Calculated properties

Q: What does DFT (r2SCAN) give for tetragonal Ca2FeAlAsO3 [P4/nmm]?
A: The net magnetization is 0.0 Bohr magnetons per atom.

Task: estimate the r²SCAN+rVV10 result for tetragonal MnSe [P4/nmm].
Answer: net magnetization 0.0 Bohr magnetons per atom

Task: estimate the r²SCAN+rVV10 result for InSb.
Answer: net magnetization 0.0 Bohr magnetons per atom

Task: estimate the DFT (r2SCAN) result for rhombohedral Ag2NiPdF6 [R-3].
Answer: net magnetization 0.0 Bohr magnetons per atom

Task: estimate the r²SCAN+rVV10 result for tetragonal NaPd4P2 [P4/nmm].
Answer: net magnetization 0.0 Bohr magnetons per atom

Q: What does r²SCAN+U give for hexagonal Cs2CoO3 [P-6m2]?
A: The net magnetization is 0.0 Bohr magnetons per atom.

Task: estimate the DFT (r2SCAN) result for tetragonal CeFe2B2C [I4/mmm].
Answer: net magnetization 0.0 Bohr magnetons per atom

Q: What does DFT (PBE) give for NiCl3 [Fdd2]?
A: The net magnetization is 0.0 Bohr magnetons per atom.

Task: estimate the DFT (PBE) result for ZrTi2N3I3 [Pmmn].
Answer: net magnetization 0.0 Bohr magnetons per atom

Q: What does DFT (PBE) give for Ca2AlTaO6 [P21/c]?
A: The net magnetization is 0.0 Bohr magnetons per atom.

Q: What does DFT (r2SCAN) give for orthorhombic CsRbPtP2 [Cmcm]?
A: The net magnetization is 0.0 Bohr magnetons per atom.

Q: What does HSE06+D3 give for monoclinic CH5PO [C2/m]?
A: The net magnetization is 0.0 Bohr magnetons per atom.

Task: estimate the DFT (PBE) result for tetragonal ScRh4Al4Si4 [I4/mmm].
Answer: net magnetization 0.0 Bohr magnetons per atom

Q: What does DFT (r2SCAN) give for η-Mo3Mn3C?
A: The net magnetization is 0.4 Bohr magnetons per atom.

Task: estimate the r²SCAN+rVV10 result for rhombohedral CrMoO3 [R-3].
Answer: net magnetization 0.0 Bohr magnetons per atom

Task: estimate the HSEsol result for K2Se2 [P-62m].
Answer: net magnetization 0.0 Bohr magnetons per atom